We ran OFR2 on Ta substituting for Ti (site 2 of 3) in Na2Ti6O13 (P-1) (1 in 12) and found that its total spin magnetic moment of the cell is 1 μ_B and its largest on-site spin moment is 0.193 μ_B.
We ran LDA on a V_Tl^{×} center in TlHSnF6 (P1, #1) (36-atom cell) and found that its total spin magnetic moment of the cell is 1 μ_B and its largest on-site spin moment is 0.436 μ_B.
When a neutral Sc vacancy (site 1 of 2) in ScAlN2 (R3m) (32-atom cell) is calculated with r2SCAN, the total spin magnetic moment of the cell is 3 μ_B and the largest on-site spin moment is 0.666 μ_B.
When S substituting for O in LiLa2FeO6 (R-3) (16.7% S) is calculated with r2SCAN (remark: not the ground state), the total spin magnetic moment of the cell is 3 μ_B and the largest on-site spin moment is 2.508 μ_B.
We ran r2SCAN on Zn substituting for Fe in Rh2O3(II)-type Fe2O3 (Pbcn) (1 in 16) (remark: doubtful) and found that its total spin magnetic moment of the cell is 74 μ_B.
We ran vdW-DF-cx on a Pb_Al center (site 2 of 2) in ZnAl2Te4 (I-4, #82) (1 in 10) and found that its total spin magnetic moment of the cell is 0.968 μ_B and its largest on-site spin moment is 0.163 μ_B.
We ran r2SCAN+D3(BJ) on a P_Se center (next to 2 Mg and 2 Zn) in Mg3Zn3S4Se2 (Cm, #8) (1 in 6) and found that its total spin magnetic moment of the cell is 1 μ_B and its largest on-site spin moment is 0.427 μ_B.
When Ga substituting for Cd in AgCuCdSiTe4 (I-4) (1 in 5) is calculated with PBEsol (remark: doubtful), the total spin magnetic moment of the cell is 0.199 μ_B and the largest on-site spin moment is 0.029 μ_B.
We ran PBEsol on a neutral O vacancy (5-fold site) in CsSr2Nb3O10 (P4/mmm) (32-atom cell) (remark: doubtful) and found that its total spin magnetic moment of the cell is 0.306 μ_B and its largest on-site spin moment is 0.041 μ_B.
We ran r2SCAN+D3(BJ)-ATM on a Cd_Sc center (site 1 of 4) in Sc4HfTiO10 (Cm, #8) (1 in 12) and found that its total spin magnetic moment of the cell is 1 μ_B and its largest on-site spin moment is 0.483 μ_B.
We ran N12 on a Cr_Ag center in chalcopyrite AgGaS2 (1 in 8) and found that its total spin magnetic moment of the cell is 4.926 μ_B and its largest on-site spin moment is 3.937 μ_B.
When Cu substituting for W in scheelite-type BaWO4 (I41/a) (25% Cu) is calculated with MS1, the total spin magnetic moment of the cell is 4.999 μ_B and the largest on-site spin moment is 1.009 μ_B.
When a P_O center (site 1 of 2) in Rh2O3(II)-type Al2O3 (1 in 24) is calculated with Hartree-Fock, the total spin magnetic moment of the cell is 1 μ_B and the largest on-site spin moment is 0.347 μ_B.
We ran r2SCAN+D3(BJ) on a K_Cs center in Cs2MoF6 (P-3m1, #164) (1 in 6) and found that its total spin magnetic moment of the cell is 6 μ_B and its largest on-site spin moment is 1.250 μ_B.
We ran HSE03 on a Si_In center (6-fold site) in CaMnIn4Se8 (R3m, #160) (1 in 8) and found that its total spin magnetic moment of the cell is 9.59 μ_B and its largest on-site spin moment is 4.498 μ_B.
When a Cr_V center in VP2O7 (P21, #4) (1 in 4) is calculated with AM05, the total spin magnetic moment of the cell is 5 μ_B and the largest on-site spin moment is 2.599 μ_B.
When a V_Sb^{×} center in Ga4P3Sb (I-42m, #121) (32-atom cell) is calculated with PBEsol (remark: doubtful), the total spin magnetic moment of the cell is 0.907 μ_B.
When a Zn_Ge center in D03 Fe3Ge (1 in 8) is calculated with PBEsol, the total spin magnetic moment of the cell is 42.27 μ_B and the largest on-site spin moment is 2.532 μ_B.
We ran PBEsol on a V_N^{×} center (site 2 of 6) in ScGa2Al3N6 (P3m1, #156) (36-atom cell) and found that its total spin magnetic moment of the cell is 1 μ_B and its largest on-site spin moment is 0.103 μ_B.
We ran r2SCAN on a V_Si^{×} center in Mg2SnSiN4 (P2221, #17) (32-atom cell) (remark: doubtful: two programs disagree under PBEsol) and found that its total spin magnetic moment of the cell is 4 μ_B.
We ran r2SCAN on a V_N^{×} center (site 6 of 8) in ScInAl6N8 (P3m1, #156) (64-atom cell) (remark: doubtful) and found that its total spin magnetic moment of the cell is 0.250 μ_B and its largest on-site spin moment is 0.015 μ_B.
We ran HSE06 on a V_Au^{×} center in CsAuCdSe2 (C2/m, #12) (30-atom cell) (remark: doubtful) and found that its total spin magnetic moment of the cell is 1 μ_B.
When a V_Ga^{×} center in URuGa (P31m, #157) (27-atom cell) is calculated with r2SCAN (remark: doubtful), the total spin magnetic moment of the cell is 15.53 μ_B.
We ran PBEsol on an As_S center in NpOS (P4/nmm, #129) (1 in 8) and found that its total spin magnetic moment of the cell is 23 μ_B and its largest on-site spin moment is 2.649 μ_B.